First-principles data

| crystal | space group | case | method | remark | result |
|---|---|---|---|---|---|
| α-quartz SiO2 | P3221 | Hf on Si's site next to S on O's site | r²SCAN | the host may rearrange around Hf_Si–S_O(+2) | (2+/1+) level relative to the valence band maximum 0.21 eV |
| BaHfSi3O9 | P-6c2 | Ba vacancy (V(Ba)) | r²SCAN with HSE06 band edges | further charges may be stable | (1-/2-) level relative to the valence band maximum 1.80 eV; (1-/2-) level's depth below the conduction band minimum 4.67 eV |